Simulation summary

Formula & System & Method & Remark & Shortest bond length of the Si atom, to N, charge state +1 [Å] & IAO charge of the Si atom, charge state +1 [e] & Maximum Hirshfeld spin moment on a single atom (Si), charge state +1 [μ_B] \\
\hline
a Ga dangling bond (backed by three N) with Si in place of the Ga near the interface of Si3N4 on the polar faces of GaN & 0.6 Å into the GaN from interface 1, the Ga face, (0001), of GaN against Si3N4 & HSE & one site in one model & 1.782 & 1.07 & 0.53 \\